Computed values

crystal  space group  system  method  remark  result
EuMg₂Sb₂  P3̄m1  neutral Mg-site vacancy, periodic cell with 30 atoms  HSE06  -  density of states N(E) averaged over approximately EF ± 0.4 eV 0.315 states/eV per atom; spin polarization around the Fermi energy 48.98 %; total spin magnetic moment of the cell 40.43 μ_B; maximum spin magnetic moment on a single atom 6.926 μ_B
MgScZnIn  F-43m  (110) surface, 16.8 Å film  HISS  -  calculated bandgap energy 0.00 eV
CoI₃  C2/m  two-dimensional (2D) nanosheet, N = 2 layers  HSE12  -  calculated direct gap Eg,dir 2.124 eV
Sc₅Ge₃  P6₃/mcm  -  HSE06  -  density of states N(E) averaged over approximately EF ± 0.4 eV 0.390 states/eV per atom
CoRuCu₁₆  C2/m  -  PBEsol  -  average bond length from Co to its 12 closest atoms 2.518 Å; average bond length from Ru to its 12 closest atoms 2.549 Å
SrBe2P2  I4/mmm  -  PET-MAD-S 1.6+D3(BJ) (machine-learned potential)  -  formation energy from the elements -0.87 eV per atom
SrPtCuAl₅  Imm2  (010)-oriented surface, film thickness 14.6 Å  HSE06  -  calculated bandgap energy 0.00 eV
PtCuGa₄  P4/mmm  -  PBEsol  -  formation energy from the elements -0.35 eV per atom
La5Ag4  C2/m  -  r2SCAN  -  a 11.98 Å; b lattice parameter 4.089 Å; cell length c 11.69 Å; mass density 6.910 g/cm3; avg. NN distance rNN 3.056 Å; β (conventional cell) 109.2 °
La₂PdRh  Pm  -  MACE-MPA-0 (machine-learned potential)  -  volume per atom 24.9 A^3/atom
BaSrCu  P1  Au-on-Cu substitution (site 2 of 2), substitution level 1/12  LDA  doubtful: it includes the strain energy of another functional's geometry  ΔE_sub -1.31 eV
Ga3PAs2  Pm  -  r2SCAN+D4  -  volume per atom 21.6 A^3/atom
MgCN2  R-3m  Pd substituting for Mg, 1 in 16  RS-DDH  -  calculated occupied-unoccupied gap 3.583 eV; total spin magnetic moment of the cell 2 μ_B; maximum spin magnetic moment on a single atom 1.291 μ_B
BaPt₃  C2/m  La-on-Ba substitution (20-fold site), substitution level 1/9  r2SCAN  -  a 9.653 Å; b lattice parameter 5.574 Å; cell length c 9.576 Å; avg. dopant–NN distance (20 neighbors) 3.442 Å; atomic volume change ΔΩ/Ω0 -0.558 %
MgLaNi₂As₂  P3̄m1  (101̄0)-oriented surface, film thickness 10.7 Å  HSE06  -  vacuum work function 4.55 eV
WMo₂S₆  -  two-dimensional (2D) nanosheet  HSE06  -  E_vac − E_VBM 6.30 eV
Cr₃AgO₈  P1̄  vanadium-on-Cr substitution (6-fold site), substitution level 1/9  r2SCAN  -  total spin magnetic moment of the cell 8 μ_B; maximum spin magnetic moment on a single atom 2.411 μ_B
chalcopyrite CdSiAs₂  I4̄2d  -  LDA  -  volume per atom 23.4 A^3/atom
Y₂GeAs  -  (010)-oriented film, roughly 11 angstroms thick, using the ordered phase's crystallographic axes  PBEsol  -  vacuum work function 3.98 eV
TiTa2Ru4Al  P4/mmm  -  PBEsol  without LO-TO splitting  ω_max(Γ) 354 1/cm
TeAs2  P-3m1  neutral Te vacancy (3-fold site), 63-atom cell, Te-rich  LDA  doubtful  defect formation enthalpy ΔHf 1.71 eV
ZrGeO₄  I4₁/amd  (110)-oriented surface, film thickness 7.1 Å  r2SCAN+rVV10  -  EA 3.97 eV
ordered In₀.₅Al₀.₅S  I4/mcm  (100)-oriented surface, film thickness 3.9 Å  LDA  -  calculated direct gap Eg,dir 0.506 eV
ZrSi2  Cmcm  (100) surface, 5.5 Å film  r2SCAN  -  surface energy γ 2.10 J/m2